{"compound": "CaHfCl6", "space_group": "P-31c", "method": "r²SCAN+rVV10", "bulk elastic modulus [GPa]": 14}